Zn4S3Se (Amm2) was studied in GGA-PBEsol, where its volume equals 20.0 Å³/atom.

Within r2SCAN meta-GGA, SnTaGe2 (Pmc2_1) is found to have a volume of 22.2 Å³/atom.